Calculated properties

A C atom (in C6H8Ir; bonded to H, 2 C and Ir; one of 4 alike) of the adsorbed product of the step O-H* + Ir(MeCp)(chd) → O-Ir(chd)* + MeCpH (chd = 1,3-cyclohexadiene) on low-cristobalite SiO$_2$ (101) facet terminated by single silanols at 4.9/nm² (at a coverage of 0.61/nm²) was studied in r2SCAN ΔSCF on r2SCAN+rVV10 geometries (remark: its lab check passed, but had no case like this; the product may have lower forms), where its C 1s BE (vs. E$_{vac}$ of the adsorbate-free surface, one-point calibration to experiment) equals 290.71 eV.